compound & system & method & remark & harmonic wavenumber (intensity-weighted mean) [cm-1] \\
\hline
α-cristobalite SiO2(101) surface with 2.4 trimethylsiloxy and 2.4 OH groups per nm² & band of the rock of CH3 bonded to Si (mixed with the antisymmetric Si-C stretch of CH3 bonded to Si; motion of the slab's own bonds; the 2nd highest in wavenumber of 3 such; 5 modes per cell) at the reacting site after the step O-H* + HfCl4 → O-HfCl3* + HCl, computational cell 1.6 nm² in area & GGA-PBEsol & such values missed their lab check in r2SCAN+rVV10; one of several forms of this termination; the product may have lower forms; less sure, as it couples to atoms that were held & 769 \\